* SiO2(101) (α-cristobalite, single SiOH: 4.9 nm⁻²), adsorbed product of the step O-VCl3* + H2O → O-VCl2(OH)* + HCl (earlier: VCl4 binds at O-H and loses Cl as HCl), adsorbed at a surface density of 0.61 × 10¹⁴ per cm²: r2SCAN on r2SCAN+rVV10 geometries (remark: the product may have lower forms) shift of the vacuum level by the adsorbate (relative to the adsorbate-free surface) 0.30 eV